DFT results

VHf₂Se₆ [No. 162]; HSE06 hybrid DFT; density of states within about 0.4 eV of the Fermi level 0.270 states/eV per atom; spin polarisation near the Fermi level 42.42 %; largest spin moment on one atom 1.753 μB
Nb₂W₂S₅Se₃ [No. 1], bromine atom occupying a selenium lattice site (site 1 of 3), 1/6 substitution; optB88-vdW; density of states within about 0.4 eV of the Fermi level 0.398 states/eV per atom
Au [No. 166]; HISS; density of states within about 0.4 eV of the Fermi level 0.213 states/eV per atom
Sr₃Sn₄Sb [No. 140], barium atom occupying a strontium lattice site (11-fold site), 1/12 substitution; HSE06 hybrid DFT; density of states within about 0.4 eV of the Fermi level 0.424 states/eV per atom
W₃VS₅Se₃ [No. 156], neutral hydrogen in an interstitial position, periodic cell with 36 atoms; v2-sregTM; density of states within about 0.4 eV of the Fermi level 0.141 states/eV per atom; spin polarisation near the Fermi level -6.30 %; net spin moment of the cell 1.403 μB; largest spin moment on one atom 0.454 μB
ZrFe₃B₂ [No. 191]; r²SCAN+rVV10; density of states within about 0.4 eV of the Fermi level 0.565 states/eV per atom; spin polarisation near the Fermi level -37.11 %; largest spin moment on one atom 1.735 μB
Nb3Ru5B2 [P4/mbm], neutral B vacancy, 40-atom cell; DFT (PBEsol); density of states within about 0.4 eV of the Fermi level 0.371 states/eV per atom
Mo₆MnTe₆ [No. 12], neutral oxygen in an interstitial position, periodic cell with 26 atoms; r2SCAN meta-GGA (remark: not the ground state); density of states within about 0.4 eV of the Fermi level 0.168 states/eV per atom; spin polarisation near the Fermi level -19.46 %; net spin moment of the cell 9.715 μB; largest spin moment on one atom 4.385 μB